Calculated properties

film of Pmn2_1 Cu2ZnSiS4(010) on I4/mmm Ca4P2O(110) | r²SCAN+rVV10 | separation work 0.758 J/m2 | shortest interfacial contact distance 2.16 angstrom | potential step due to the interface dipole 1.53 eV
P-3m1 La2O3(0001) on top of Pnma SnS(100) | r²SCAN+rVV10 with HSE06 band edges | valence band offset Ev(La2O3) − Ev(SnS) -2.37 eV | conduction band offset Ec(La2O3) − Ec(SnS) 1.68 eV
Fm-3m BaTe(100) on top of P6_3/mmc InSe(0001) | r²SCAN+rVV10 with HSE06 band edges | valence band offset Ev(BaTe) − Ev(InSe) 1.03 eV | conduction band offset Ec(BaTe) − Ec(InSe) 1.95 eV
Fdd2 Sr3P4(110) on Fd-3m Ge(100) | r²SCAN+rVV10 | separation work 1.13 J/m2 | shortest interfacial contact distance 2.30 angstrom | potential step due to the interface dipole -1.49 eV
film of P4/mmm MnPt(110) on C2/m CoGe(001) | r²SCAN+rVV10 | separation work 3.82 J/m2 | shortest interfacial contact distance 2.39 angstrom
SrIn intermetallic in Pm-3m, cubic | r2SCAN | modulus of rigidity (G) 19 GPa | elastic modulus (E) 46 GPa
In0.5625Al0.125Ga0.3125P/Al0.3125Ga0.6875As0.1875P0.8125, coherently strained to (110)-oriented GaP0.8125Sb0.1875 | HSE06 + spin-orbit coupling | conduction band offset Ec(Al0.3125Ga0.6875As0.1875P0.8125) − Ec(In0.5625Al0.125Ga0.3125P) 0.150 eV | valence band offset Ev(In0.5625Al0.125Ga0.3125P) − Ev(Al0.3125Ga0.6875As0.1875P0.8125) 0.129 eV | calculated band gap Eg of In0.5625Al0.125Ga0.3125P 1.80 eV | calculated band gap Eg of Al0.3125Ga0.6875As0.1875P0.8125 2.08 eV
P-1 CaGe2O5(10-1) on C2/m Y2Si2O7(110) | r²SCAN+rVV10 | separation work 1.35 J/m2 | shortest interfacial contact distance 1.94 angstrom | potential step due to the interface dipole 2.21 eV
CrB-type GaSc | r2SCAN | modulus of rigidity (G) 52 GPa | elastic modulus (E) 129 GPa
Al0.25Ga0.75N/GaN, coherently strained to (10−10)-oriented GaN | HSE06 + spin-orbit coupling | conduction band offset Ec(GaN) − Ec(Al0.25Ga0.75N) -0.240 eV | calculated band gap Eg of Al0.25Ga0.75N 3.62 eV | calculated band gap Eg of GaN 3.22 eV [lab value: the interface of GaN with Al0.25Ga0.75N: conduction band offset = 0.36 eV (in size)]
film of Pm-3n Nb3Pt(100) on R-3m B6O(01-12) | r²SCAN+rVV10 | shortest interfacial contact distance 2.12 angstrom | potential step due to the interface dipole -0.0652 eV
KTaO3/YInO3, coherently strained to (001)-oriented SrTiO3 | a dielectric-dependent hybrid + spin-orbit coupling (remark: this method failed a lab check: barrier for electrons) | conduction band offset Ec(YInO3) − Ec(KTaO3) 1.41 eV
R3m InSe(0001) on top of P4mm PbTiO3(100) | r²SCAN+rVV10 with HSE06 band edges | valence band offset Ev(InSe) − Ev(PbTiO3) 0.458 eV | conduction band offset Ec(InSe) − Ec(PbTiO3) -1.28 eV
film of Pm-3m Na3OCl(100) on Fm-3m MgO(100) | r²SCAN+rVV10 | separation work 0.517 J/m2 | shortest interfacial contact distance 2.13 angstrom | potential step due to the interface dipole -0.407 eV
Mo0.5W0.5S2/MoTe2 bilayer | r²SCAN+rVV10 with HSE06 band edges (remark: this method failed a lab check: barrier for holes) | valence band offset Ev(MoTe2) − Ev(Mo0.5W0.5S2) 0.924 eV
film of P6/mmm TaB2(10-11) on Cmcm YGe(001), fit 2 | r²SCAN+rVV10 | separation work 2.01 J/m2 | shortest interfacial contact distance 2.25 angstrom | work function difference (TaB2 minus YGe) 1.24 eV
film of Pm-3m SrMg(111) on I4_1/a SrAu2O4(100) | r²SCAN+rVV10 | shortest interfacial contact distance 1.95 angstrom | potential step due to the interface dipole -2.02 eV
film of Im-3m Na(110) on C2/c Nb2O5(111) | r²SCAN+rVV10 | shortest interfacial contact distance 2.22 angstrom | potential step due to the interface dipole -1.57 eV
film of Fm-3m Cu(111) on Fm-3m ScN(100), fit 2 | r²SCAN+rVV10 (remark: this method failed a lab check: work of separation) | separation work 1.58 J/m2
Sn(100) on NaCl(110) (rock salt structure) | r²SCAN+rVV10 | equilibrium interfacial distance d0 3.23 angstrom
F-43m CdTe(110) on R3m Ga3PO7(11-20) | r²SCAN+rVV10 | shortest interfacial contact distance 2.14 angstrom
AlPSi in P3m1, trigonal, NM calculation | r2SCAN | calculated Eg^dir 1.09 eV
P42/nmc ZrO2(101) on P-6m2 GaSe(0001) | r²SCAN+rVV10 with HSE06 band edges | valence band offset Ev(ZrO2) − Ev(GaSe) -1.92 eV | conduction band offset Ec(ZrO2) − Ec(GaSe) 1.99 eV
film of P4_2/n Hf3Ge(110) on C2/c NdNbO4(010) | r²SCAN+rVV10 (remark: this method failed a lab check: work of separation) | separation work 2.40 J/m2
film of I4/mmm Ba4As2O(001) on P-3m1 BaMg2P2(0001) | r²SCAN+rVV10 | separation work 0.947 J/m2 | shortest interfacial contact distance 2.64 angstrom | potential step due to the interface dipole -0.632 eV
I-42d ZnSnAs2(110) on P42/nmc Zn3P2(100) | r²SCAN+rVV10 | separation work 1.50 J/m2 | shortest interfacial contact distance 2.37 angstrom | potential step due to the interface dipole -0.0191 eV
film of Pd(111) on Ti-terminated PbTiO3(100) | r²SCAN+rVV10 with HSE06 band edges | n-type SBH 1.32 eV
Fm-3m GeTe(110) on top of Pn-3m Cu2O(110) | r²SCAN+rVV10 with HSE06 band edges | valence band offset Ev(GeTe) − Ev(Cu2O) 0.599 eV | conduction band offset Ec(GeTe) − Ec(Cu2O) -1.07 eV
thallium indium gallium selenide TlIn2GaSe4 in I222, orthorhombic | HSE06 with spin-orbit coupling where it matters, averaged at 300 K, over all directions | ⟨mh*⟩ (HSE06) 0.51 m0
film of P-3m1 Er2O2Se(01-11) on Pm-3m SrTiO3(100) | r²SCAN+rVV10 | separation work 1.65 J/m2 | shortest interfacial contact distance 2.00 angstrom | potential step due to the interface dipole -0.133 eV
Y5Ge3 in P63/mcm, (0001) surface | r2SCAN | work function Φ 2.34 eV
film of Pm-3m SrHg(111) on Pm-3m VIr3(111) | r²SCAN+rVV10 | separation work 2.62 J/m2 | shortest interfacial contact distance 2.83 angstrom | work function difference (SrHg minus VIr3) -2.31 eV